First-principles data

PBEsol run on tetragonal ZnZrO2Se in P4/mmm finished: calculated band gap E_g = 0.0 eV
SCAN run on CrB-type VB finished: calculated band gap E_g = 0.0 eV; vs experiment: band gap 0 eV (metallic, no gap)
HSE03 run on MoSnS4, ultrathin sheet finished: calculated band gap E_g = 0.0 eV
PBEsol run on tetragonal NaRbSn2I6 in P4/mmm (remark: doubtful: the gap is so narrow that the bands may be crossed or inverted) finished: calculated band gap E_g = 0.1 eV